Simulation summary

SnGeSe4 [P-3m1] was studied in PBE+D3, where its E_f equals -0.2 eV atom⁻¹. Within MACE-MPA-0 (machine-learned potential), Ca2AgO6I [Fm-3m] is found to have an E_f of -1.4 eV atom⁻¹. Within PBEsol, ZrNbO4 [P4/mmm] is found to have an E_f of -3.0 eV atom⁻¹. YNi6Sn4Ge2 [P6/mmm] was studied in PBE, where its E_f equals -0.3 eV atom⁻¹. Within LDA+SOC, SiGa [F-43m] (remark: doubtful: it includes the strain energy of another functional's geometry) is found to have an E_f of 0.3 eV atom⁻¹. NbV2Si6 [C222] was studied in revTPSS (remark: doubtful: it includes the strain energy of another functional's geometry), where its E_f equals -0.6 eV atom⁻¹. Within LAK, CaIn2SbP [P6_3mc] (remark: doubtful: it includes the strain energy of another functional's geometry) is found to have an E_f of -0.6 eV atom⁻¹. Within PBE, Ca2Zn3Si [R-3m] is found to have an E_f of -0.3 eV atom⁻¹. Y4Cr3B6 [R-3m] was studied in PBE, where its E_f equals -0.4 eV atom⁻¹. Within PBE, Nb8Ni2SnSi [P422] (remark: doubtful: it includes the strain energy of another functional's geometry) is found to have an E_f of -0.1 eV atom⁻¹. Within MACE-MPA-0 (machine-learned potential), HfZr3Cr2N6 [P-3m1] is found to have an E_f of -1.0 eV atom⁻¹. PtNiGe3 [P3m1] was studied in SevenNet-0 (machine-learned potential), where its E_f equals -0.2 eV atom⁻¹. Within PBEsol, Mg3Sb2P4 [P-43m] is found to have an E_f of -0.1 eV atom⁻¹. Within PET-OMat-S (machine-learned potential), La2CH2 [I-4m2] is found to have an E_f of -0.2 eV atom⁻¹. Within PBEsol, Cs2AuSbI6 [P4/mmm] is found to have an E_f of -0.9 eV atom⁻¹. HfZrSn2O8 [C2/m] was studied in TPSS (remark: doubtful: it includes the strain energy of another functional's geometry), where its E_f equals -2.6 eV atom⁻¹.